compound  system  theory  Wiberg bond order between the central Si and the leaving N  partial charge on the central Si from IAO population analysis [e]  IAO partial charge of the leaving nitrogen atom [e]  forming-bond Si–F Wiberg index
third transition state in the aqueous cleavage of the Si-N bond of SiF2-NH in the ring SiF2NH(SiH2NH)3 (a cluster model of silicon nitride) by F⁻  3 further explicit waters, etchant at 1 mol/L, associative path; at this point: Si-F forms  ωB97M-V/SMD//B3LYP-D4  0.47  1.87  -0.93  0.15